[HSE06 on r2SCAN geometries] amorphous InGaZnO4 of low density (4.75 g/cm³), O atom (bonded to 1 Ga and 2 Zn; 3.87 Å from the defect) at interstitial H (charge -1; as H on metal; nearest metals Ga at 1.6 Å, Ga at 2.0 Å, Ga at 2.8 Å, Zn at 3.3 Å and In at 3.4 Å) (remark: such values missed their lab check; a learned potential made the glass; usually not the lowest form at this charge): C_Q (e²qQ/h) of ¹⁷O = 5.39 MHz